- otherwise hydrogen-terminated Si(111) surface, gain peak (mostly the symmetric P-H stretch of PH2 bonded to Si) in the infrared difference spectrum (after less before, reacting groups only, field normal to the surface, 20 cm-1 line width) of the step PH3(g) → PH2* + H* (at two neighbouring top atoms (bare Si and bare Si)), 1.2 nm² cell: r2SCAN+rVV10 (remark: not checked against measurements; this method's intensities are noisy on Si and Ge, and weak ones by twofold or more; the product may have lower forms) height-matched single-line IR intensity gained per simulation cell 2.3 km/mol
- (0001) face of beta-Si<sub>3</sub>N<sub>4</sub> carrying 6.0 NH<sub>2</sub> sites and 6.0 NH sites per nm², gain peak (mostly the antisymmetric N-H stretch of weakly hydrogen-bonded NH2 bonded to Si) in the infrared difference spectrum (after less before, reacting groups only, field normal to the surface, 20 cm-1 line width) of the step N-H* + Si(nPr)Cl3 → N-Si(nPr)Cl2* + HCl, 1.5 nm² cell: r2SCAN+rVV10 (remark: not checked against measurements; the product may have lower forms) height-matched single-line IR intensity gained per simulation cell 9.8 km/mol
- a-SiO<sub>2</sub> (4.1 OH/nm²), gain peak (mostly the O-H stretch of hydrogen-bonded OH bonded to Si; the lower in wavenumber of 2 such) in the infrared difference spectrum (after less before, reacting groups only, field normal to the surface, 20 cm-1 line width) of the step O-H* + Hf(NEtMe)4 → O-Hf(NEtMe)3* + HNEtMe, 1.5 nm² cell: r2SCAN+rVV10 (remark: not checked against measurements; one small patch, and a learned potential made the glass; the product may have lower forms) height-matched single-line IR intensity gained per simulation cell 370 km/mol